First-principles data

Crystal	Space group	Theory	Rigidity modulus [GPa]	Young modulus [GPa]
cesium indium tin telluride (CsInSnTe4)	I-4	r2SCAN+rVV10	3.6	9.9
BaVN2I	C2221	r2SCAN+rVV10	25.2	61.5